Calculated properties

Calculations on the (112̄0) face of Ga₂Al₂NP₃ in P3m1 (7.3 Å film) with PBEsol+D3 yield an electron affinity of 3.69 eV.

Calculations on GdCuO₂ in R3̄m with DFT-PBEsol yield a formation energy from the elements of -2.34 eV atom⁻¹.

With SCAN+rVV10, we obtain for a (100) thin film of KLiS (about 13 Å thick) an IP of 4.28 eV.

Calculations on Si incorporated on the Ge sublattice (Si_Ge) in TiCu₂Ge in P4/mmm (25% Si) with DFT-HSE06 yield a D(E) averaged from about 0.4 eV below to about 0.4 eV above E_F of 0.303 states/eV per atom.

With DFT-r2SCAN, we obtain for a (101) thin film of Pt₄Ag (about 10 Å thick ({531} on the underlying cubic axes), with Rh for the outermost Pt) a D(E) averaged from about 0.2 eV below to about 0.2 eV above E_F of 1.061 states/eV per atom and a spin polarization around the Fermi energy of -7.03 %.

With r²SCAN+D4, we obtain for the (010) face of LuSeO₃F in P2₁/m (13.8 Å film) (remark: doubtful: it includes the strain energy of another functional's geometry) a γ_surf of 0.59 J/m^2.

With DFT-PBEsol, we obtain for Sr₂AlBiO₆ in I4/m (remark: without LO-TO splitting) a highest Γ-point phonon frequency of 703 cm-1.

With DFT-r2SCAN, we obtain for TiMn₂Ga₅ in I4/mmm a frequency of the lowest Γ-point optical mode (negative values denote imaginary frequencies) of 114.5 cm-1.

Calculations on Ni incorporated on the Au sublattice (Ni_Au) (site 2 of 3) in Sr₂Au₄CuSi₃ in P4̄m2 (1 in 12) with PET-OMat-S (machine-learned potential) yield an energy of substitution of 0.05 eV.

With DFT-r2SCAN, we obtain for a neutral Ni vacancy in RhCo5Ni2 in Pmmn (32-atom cell, from the pure elements) a defect formation enthalpy ΔH_f of 1.73 eV.

Calculations on Mg₂Ta₂O₇ in P1̄ with DFT-PBEsol yield a polycrystalline transverse sound velocity of 2.827 km/s and a θ_D^el of 404.4 K.

With HISS, we obtain for VSnSe₄ in P1̄ a total magnetic moment per atom of 0.20 μB per atom.

With DFT-PBEsol, we obtain for the (010) surface of Li2NiO3 in C2/m (12.6 Å film) a maximum spin magnetic moment on a single atom of 0.940 μB.

With r²SCAN+SOC, we obtain for RhPt₅ in P4/mmm a D(E) averaged from about 0.2 eV below to about 0.2 eV above E_F of 1.626 states/eV per atom.

With PBEsol+SOC, we obtain for a (100) thin film of SnTe₅ (about 11 Å thick) a vacuum work function of 4.97 eV.

Calculations on a neutral Hf-on-Pd antisite (Hf_Pd) in HfPd₂In in P4/mmm (32-atom cell) with DFT-PBEsol yield a D(E) averaged from about 0.4 eV below to about 0.4 eV above E_F of 0.554 states/eV per atom.

With HSE12s, we obtain for Pd₂NiGe₄ in C2/m a D(E) averaged from about 0.4 eV below to about 0.4 eV above E_F of 0.320 states/eV per atom.

With DFT-r2SCAN, we obtain for a neutral Zr-on-Co antisite (Zr_Co) in Zr₄CoCu₃ in Pmm2 (32-atom cell, from the pure elements) a defect formation enthalpy ΔH_f of 1.60 eV.

Calculations on a neutral vacancy on the O sublattice (V_O) (next to 1 Mo and 2 Nb) in NbMoO₄ in I4̄m2 (30-atom cell, from the pure elements) with DFT-HSE06 (remark: doubtful: it includes the strain energy of another functional's geometry) yield a defect formation enthalpy ΔH_f of 4.34 eV.

With DFT-PBEsol, we obtain for Y6NiSi2 in P-62m a formation energy from the elements of -0.47 eV atom⁻¹.

With DFT-r2SCAN, we obtain for SrCoSeO₆ in P312 a D(E) averaged from about 0.2 eV below to about 0.2 eV above E_F of 0.430 states/eV per atom, a spin polarization around the Fermi energy of -100 % and a maximum spin magnetic moment on a single atom of 0.656 μB.

Calculations on Al5N4P in I-4m2 with GAM yield a D(E) averaged from about 0.4 eV below to about 0.4 eV above E_F of 0.044 states/eV per atom.

With DFT-r2SCAN, we obtain for Ge substituting for Al in Ca3Al2Si2 in C2/m (1 in 10) an energy of substitution of -0.33 eV.

With HSE06+D3(BJ), we obtain for an ultrathin sheet of Hf₂ZrTaSe₈ in Pm (2 layers) a calculated energy gap of 0.00 eV.

With DFT-PBEsol, we obtain for the (101̄0) face of YbCuBi in P6₃mc (15.9 Å film) a vacuum work function of 4.20 eV.

Calculations on Pt₃TeSe₂S₃ in Cm with rev-vdW-DF2 yield a formation energy from the elements of -0.41 eV atom⁻¹.

Calculations on a neutral vacancy on the Zr sublattice (V_Zr) (site 1 of 3) in Zr₃Ta₂Ti₃Si₈ in Pm (32-atom cell, from the pure elements) with DFT-PBEsol yield a defect formation enthalpy ΔH_f of 3.56 eV.

With DFT-r2SCAN, we obtain for the (101̄0) face of NiAs-type CoS (8.6 Å film) a γ_surf of 0.71 J/m^2.

Calculations on the (100) face of Pd₆CuAl₂ in Fmmm (8.0 Å film) with BLYP yield a vacuum work function of 4.29 eV.

With DFT-r2SCAN, we obtain for Se incorporated on the Te sublattice (Se_Te) (site 2 of 4) in Cd₅STe₄ in Cm (1 in 12) a lattice constant a of 7.834 Å, a lattice parameter b of 4.523 Å, a c lattice constant of 18.66 Å, a ⟨d⟩ from the doped site to its 4 NNs of 2.671 Å and a per-atom volume change ΔV/V_0 of -1.320 %.

Calculations on the (100) face of ZrNi₅B₂ in Immm (8.4 Å film) with EV93 yield a vacuum work function of 3.84 eV.

Calculations on neutral O at an interstitial site (Oᵢ) in SrZn₃Ga₂ in P6/mmm (36-atom cell, from the pure elements) with DFT-HSE06 (remark: doubtful: it includes the strain energy of another functional's geometry) yield a defect formation enthalpy ΔH_f of -2.51 eV.